First-principles data

formula, symmetry, system, theory, DOS near EF (about ±0.4 eV) [states/eV per atom]
Pd2InSb, P-6m2, "Mg substituting for In, 1 in 8", optB88-vdW, 0.480